DFT results

Task: estimate the rev-vdW-DF2 result for Zn4In3HgAl4 (I4mm) (remark: doubtful: it includes the strain energy of another functional's geometry).
Answer: mixing energy relative to ZnInAl and ZnHgAl in the P4/nmm structure -0.660 meV/atom

Task: estimate the GGA-PBEsol result for tetragonal Al2HgInZn2 (P4mm).
Answer: mixing energy relative to ZnInAl and ZnHgAl in the P4/nmm structure 0.136 meV/atom